Simulation summary

Pb2ZrTiO6 in P4/mmm / PBEsol / formation energy from the elements: -2.43 eV atom⁻¹